DFT results

[DFT-PBE] MgCd2ZnO4 [Pmmm] (remark: doubtful: it includes the strain energy of another functional's geometry): excess enthalpy over a mechanical mixture of Pmmm Mg₃ZnO₄ and Pmmm Cd₃ZnO₄ = 93.19 meV/atom